* CuO2Sn in P4mm: PBE+rVV10L Fermi-surface average of vF 3.450 10⁵ m/s